crystal  symmetry  system  functional  remark  result
MgZrNi3ZnSb3  Cm  -  r2SCAN+rVV10  -  formation energy -0.5 eV/atom
SrPbSe2  R-3m  neutral missing Pb atom (V_Pb)  r2SCAN+rVV10  -  change of the net moment by a vacancy 0.00 μB
NiGa2  Pmm2  -  r2SCAN  -  energy above competing phases 26 meV/atom; cohesive energy 3.78 eV/atom; states at Fermi level 0.34 per eV per atom
Ag3Co3MnO8  P2/m  -  r2SCAN+U+rVV10  the magnetic order is undecided  largest atomic moment 2.62 μB; magnetisation 0.22 T; lead of parallel spins over the best other order 0.0 meV per magnetic atom
Ti8Si16O47S  P1  -  r2SCANh  -  calculated band gap 3.3 eV
Sc9Sb3N8  P-3m1  -  PBEsol  -  formation energy -1.7 eV/atom
AlSi2C2N  Cmc21  -  r2SCAN  -  shear modulus 170 GPa; Young's modulus 405 GPa
ScHfO3F  P2_1/c  -  HSE06  -  calculated least direct gap 5.54 eV
Na14Li  P4_2/mnm  ion: Cu, by: interstitial, directions: 1  r2SCAN (on a learned potential's structures, which DFT didn't relax again where its forces were small, with any size correction from that potential's own relaxations)  -  migration barrier for interstitial Cu along the easiest path 0.27 eV
NaNbSb  P4/nmm  -  r2SCAN+rVV10  -  net magnetic moment 0.0 μB/atom
(101)-oriented Al2WO6 surface  P4_2/mnm  -  r2SCAN  -  surface energy 1.2 J/m2
MgHfO3  R3c  -  HSE06  -  least vertical distance from the electrons' band to the next, near its edge, in HSE06, up to 5 eV 0.22 eV